compound & symmetry & theory & formation enthalpy [eV per atom] \\
\hline
Mn3Cu7Sb3 & P6_3/m & DFT-PBE & 0.11 \\